## β-Si3N4(0001) with 6.0 NH2 and 6.0 NH per nm², etch step (*N)2(*NH)Si(OCH3) + HF(g) + H2O(g) → (*N)2(*NH)SiF + CH3OH(g) + H2O(g) (HF replacing OCH3, with H2O as the proton's relay), 1.50 nm² cell
HSE06-D3(BJ)//r2SCAN+rVV10 with a CCSD(T) cluster correction results
remark: r2SCAN+rVV10 missed its lab check on barriers; a lower path may exist
activation barrier (from the adsorbed state): 1.79 eV
transition-state energy (relative to the separated reactants): 0.65 eV
reverse barrier (from the adsorbed products): 1.91 eV

## w-Ga$_{0.75}$Sc$_{0.25}$N:Y with Y at 16.7% of cation sites, unstressed single-domain crystal, disorder represented by a single Ga$_{28}$Sc$_{12}$Y$_8$N$_{48}$ quasirandom cell
LDA results
remark: the same calculation in r2SCAN+rVV10 missed its lab check
piezoelectric constant d33: 28.2 pm/V
piezoelectric constant d31: -10.8 pm/V
piezoelectric constant d15: -4.3 pm/V
piezoelectric constant d33,f of a clamped film (along c): 13.39 pm/V

## aqueous cleavage of the Si-O bond of Si(OSiH3)2(CH3)-OSiH3 (a cluster model of a low-k organosilicate) by acetic acid, 3 more waters included explicitly, 1 mol dm⁻³ etchant, proceeds directly with no adduct
B3LYP-D4/C-PCM results
remark: this method missed its lab check
Gibbs energy rise at 25 °C (between the two points that set ωB97M-V's barrier): 99.2 kJ/mol

## alpha-Ge, substitutional Pb, 1 × 10²⁰ neutral defects per cubic centimeter
PBEsol (partly with r2SCAN force constants) + T-matrix and Boltzmann transport results
remark: the same calculation in r2SCAN missed its lab check; the host's gap nearly or wholly closes in this functional
lattice thermal conductivity at 300 K (with only the defect's mass change): 33.0 W/(m K)
lattice thermal conductivity at 300 K (with only the defect's force-constant change): 42.5 W/(m K)